Computed values

According to DD-PBE0 on HSE06 geometries, P on Si's site next to a vacancy of N in beta-Si3N4 [P63/m] (charge -3, spin 1/2, on the N site with 3 Si at a mean 1.74 Å, about Cs symmetry, nucleus: N with 2 Si at 1.62 to 1.63 Å, 2.51 Å from the atom with the most spin, mean of 2 alike) (remark: its atoms moved far from the named sites) has an isotropic part of the nitrogen-14 hyperfine tensor of 9.01 MHz, an axial part b of the ¹⁴N hyperfine interaction (A∥ = a_iso + 2b) of 1.87 MHz, a ¹⁴N quadrupole coupling constant e²qQ/h of 1.02 MHz and an integrated spin magnetization in the atom's Voronoi volume of 0.037 electrons.